Calculated properties

With harmonic transition-state theory on optB88-vdW//rev-vdW-DF2, we obtain for the reaction MoCp(CO)(NO)* → MoCp(NO)* + CO* on Mo(111) (remark: the same calculation in rev-vdW-DF2 missed its lab check on barriers; a reactant or product has no intact minimum; further bonds break past the saddle) a log10 of the forward rate constant in s⁻¹ at 200 °C of 10.8, a log10 of the forward rate constant in s⁻¹ at 300 °C of 11.1 and a log10 of the forward rate constant in s⁻¹ at 400 °C of 11.3.
With harmonic transition-state theory on rev-vdW-DF2, we obtain for the reaction Al(N(CH3)2)F2* → Al(N(CH3)2)F* + F* on Al/Ni-terminated NiAl(110) (remark: this method missed its lab check on barriers) a log10 of the forward rate constant in s⁻¹ at 200 °C of 5.3, a log10 of the forward rate constant in s⁻¹ at 300 °C of 6.8, a log10 of the forward rate constant in s⁻¹ at 400 °C of 7.8, a log10 of the site-normalized backward rate constant in s⁻¹ at unit coverages, 300 °C of 12.2 and a log10 of the reactive sticking coefficient at 300 °C of 0.0.
Calculations on the surface reaction CH₃NC(CH₃)(O)NCH₃_ads → CH₃NC(CH₃)O_ads + CH₃N_ads over Ru(10-15) with harmonic transition-state theory on RPBE//rev-vdW-DF2 yield a log10 of the forward rate constant in s⁻¹ at 200 °C of 13.0, a log10 of the forward rate constant in s⁻¹ at 300 °C of 13.1, a log10 of the forward rate constant in s⁻¹ at 400 °C of 13.1 and a log10 of the site-normalized backward rate constant in s⁻¹ at unit coverages, 300 °C of -10.9.
Calculations on the reaction Rh(Cp)* + H* → Rh* + CpH* on Rh(111) with harmonic transition-state theory on optB88-vdW//rev-vdW-DF2 (remark: the same calculation in rev-vdW-DF2 missed its lab check on barriers; the path may rise further; a lower path, on which other bonds change too, may exist; only an estimate, as no saddle converged) yield a log₁₀(k_1/s⁻¹), forward step, per site with θ = 1 for each adsorbed reactant, T = 200 °C of -3.7, a log₁₀(k_1/s⁻¹), forward step, per site with θ = 1 for each adsorbed reactant, T = 300 °C of -0.7, a log₁₀(k_1/s⁻¹), forward step, per site with θ = 1 for each adsorbed reactant, T = 400 °C of 1.4 and a log10 of the site-normalized backward rate constant in s⁻¹ at unit coverages, 300 °C of 7.1.
With harmonic transition-state theory on rev-vdW-DF2, we obtain for the TaF(a) → Ta(a) + F(a) dissociation step on the Si-terminated TaSi₂(10-12) facet (remark: this method missed its lab check on barriers) a log10 of the forward rate constant in s⁻¹ at 200 °C of -1.5, a log10 of the forward rate constant in s⁻¹ at 300 °C of 1.1, a log10 of the forward rate constant in s⁻¹ at 400 °C of 2.9 and a log10 of the site-normalized backward rate constant in s⁻¹ at unit coverages, 300 °C of 13.1.
With harmonic transition-state theory on optB88-vdW//rev-vdW-DF2, we obtain for the reaction NbCp(CO)4* → Nb(cyclo[CCHCHCHCH])(CO)4* + H* on Si-terminated NbSi2(10-12) precovered with 15.6 Nb per nm² (surface cell area 2.05 nm²) (remark: the same calculation in rev-vdW-DF2 missed its lab check on clean surfaces' barriers; the surface itself rearranges; it may split as it lands; the barrier may be too high, as the path starts above the reactants' lowest state; may be too fast, as any rise to the separated fragments isn't counted) a log10 of the forward rate constant in s⁻¹ at 200 °C of -6.1, a log10 of the forward rate constant in s⁻¹ at 300 °C of -2.7 and a log10 of the forward rate constant in s⁻¹ at 400 °C of -0.2.
With harmonic transition-state theory on rev-vdW-DF2, we obtain for the reaction chd* → cyclo[CH2CHCHCHCHCH]* + H* on Si-terminated tetragonal MoSi2(112) (chd: 1,3-cyclohexadiene) (remark: this method missed its lab check on barriers) a log10 of the forward rate constant in s⁻¹ at 200 °C of 0.3, a log10 of the forward rate constant in s⁻¹ at 300 °C of 2.7, a log10 of the forward rate constant in s⁻¹ at 400 °C of 4.4, a log10 of the site-normalized backward rate constant in s⁻¹ at unit coverages, 300 °C of 2.9 and a log10 of the reactive sticking coefficient at 300 °C of 0.0.
Calculations on the reaction Ti(CH3CH(CH3)O)(CH3C(CH3)O)* → Ti(CH3CH(CH3)O)* + CH3C(CH3)O* on Si-terminated C49-TiSi2(021) (axes a < c < b) with harmonic transition-state theory on r²SCAN+rVV10//rev-vdW-DF2 (remark: the same calculation in rev-vdW-DF2 missed its lab check on barriers; the surface itself rearranges) yield a log10 of the forward rate constant in s⁻¹ at 200 °C of 0.3, a log10 of the forward rate constant in s⁻¹ at 300 °C of 2.5, a log10 of the forward rate constant in s⁻¹ at 400 °C of 4.1 and a log10 of the site-normalized backward rate constant in s⁻¹ at unit coverages, 300 °C of 8.8.
Calculations on EtCp* + O* → cyclo[C(CHCH₃)CHCHCHCH]* + OH* on Co(0001) with harmonic transition-state theory on r²SCAN+rVV10//rev-vdW-DF2 (remark: the same calculation in rev-vdW-DF2 missed its lab check on barriers) yield a log₁₀(k_1/s⁻¹), forward step, per site with θ = 1 for each adsorbed reactant, T = 200 °C of 4.4, a log₁₀(k_1/s⁻¹), forward step, per site with θ = 1 for each adsorbed reactant, T = 300 °C of 5.9, a log₁₀(k_1/s⁻¹), forward step, per site with θ = 1 for each adsorbed reactant, T = 400 °C of 6.9 and a log10 of the site-normalized backward rate constant in s⁻¹ at unit coverages, 300 °C of 5.9.
Calculations on the dissociation of adsorbed CH₃NCHCH into adsorbed CH₃NCHC and H on the Co/Si-terminated CoSi(100) surface with harmonic transition-state theory on r²SCAN+rVV10//rev-vdW-DF2 (remark: the same calculation in rev-vdW-DF2 missed its lab check on barriers; the barrier may be too low, as DFT didn't follow the whole path; the slab's lower magnetic state isn't used) yield a log10 of the forward rate constant in s⁻¹ at 200 °C of 8.8, a log10 of the forward rate constant in s⁻¹ at 300 °C of 9.6, a log10 of the forward rate constant in s⁻¹ at 400 °C of 10.2 and a log10 of the site-normalized backward rate constant in s⁻¹ at unit coverages, 300 °C of 7.1.
With harmonic transition-state theory on rev-vdW-DF2, we obtain for the CH₃N(CH₂)CHC(CH₂)O* + O* → CH₂N(CH₂)CHC(CH₂)O* + OH* step on the (111) surface of Cu (remark: this method missed its lab check on barriers) a log₁₀(k_1/s⁻¹), forward step, per site with θ = 1 for each adsorbed reactant, T = 200 °C of 8.0, a log₁₀(k_1/s⁻¹), forward step, per site with θ = 1 for each adsorbed reactant, T = 300 °C of 8.8, a log₁₀(k_1/s⁻¹), forward step, per site with θ = 1 for each adsorbed reactant, T = 400 °C of 9.3 and a log10 of the site-normalized backward rate constant in s⁻¹ at unit coverages, 300 °C of 9.1.
With harmonic transition-state theory on rev-vdW-DF2, we obtain for the surface reaction IrCl(CO)₃_ads → IrCl(CO)₂_ads + CO_ads over Ir(111) (remark: this method missed its lab check on barriers; it probably has a faster way to split) a log10 of the forward rate constant in s⁻¹ at 200 °C of 12.4, a log10 of the forward rate constant in s⁻¹ at 300 °C of 12.5, a log10 of the forward rate constant in s⁻¹ at 400 °C of 12.5, a log10 of the site-normalized backward rate constant in s⁻¹ at unit coverages, 300 °C of 7.1 and a log10 of the reactive sticking coefficient at 300 °C of 0.0.